Simulation summary

crystal & symmetry & system & method & remark & EA [eV] \\
\hline
YScN2 & P4/mmm & (110)-oriented surface, 4.7 Å film & LDA & - & 2.88 \\
ordered BiSbSe0.5Te2.5 & - & two-dimensional (2D) nanosheet & PBE & doubtful & 4.44 \\
ordered Sn0.25Si0.75 & Pmn21 & (100)-oriented surface, 6.0 Å film, hydrogen-capped & HSE06@PBE & - & 3.10 \\
MgGeO2 & Pnma & (001) surface, 10.1 Å film & optB88-vdW & - & 3.85 \\